First-principles data

According to DFT-r2SCAN, Co3Ir (P63/mmc) has a permittivity at 633 nm (ε1) of -3.6 and a permittivity at 633 nm (ε2) of 38.
According to DFT-r2SCAN, ScNi5 (P6/mmm) has a permittivity at 633 nm (ε1) of -6.0 and a permittivity at 633 nm (ε2) of 23.